DFT results

WC in P6₃/mmc, no. 194 by BEEF-vdW => E_form 0.0 eV atom⁻¹ [observed: WC (P-6m2): formation enthalpy = -38.09 kJ/mol (298 K)]
Hf2SnGeO8 in Pmmm by DFT (PBEsol) => E_form -2.7 eV atom⁻¹
Ta₂Nb₃Ag in Cmmm, no. 65 by r2SCAN+rVV10 => E_form 0.2 eV atom⁻¹
CuInBr₄ in I4̄, no. 82 by HSE06 hybrid DFT => E_form -0.9 eV atom⁻¹
Ta₂WN₃ in P6̄, no. 174 by DFT-LDA (remark: doubtful: it includes the strain energy of another functional's geometry) => E_form -1.1 eV atom⁻¹
ordered CdS₀.₂₅Se₀.₅Te₀.₂₅ in R3m, no. 160 by HSE06 hybrid DFT (remark: doubtful: it includes the strain energy of another functional's geometry) => E_form -0.7 eV atom⁻¹
ordered Mg₀.₂₅Cd₀.₇₅S₀.₂₅Te₀.₇₅ in P3m1, no. 156 by DFT (PBEsol) => E_form -0.6 eV atom⁻¹
Hf2SnS5Se in P3m1 by DFT-LDA => E_form -1.3 eV atom⁻¹